Calculated properties

Calculations on the (331) surface plane of cubic dysprosium digermanate with r2SCAN (remark: may be polar) yield an E_surf of 1.6 J/m2.